Hf3Si5 [#63], compare: mixture | BEEF-vdW against the same mixture relaxed again | ΔE vs. competing-phase mixture (BEEF-vdW): 1 meV/atom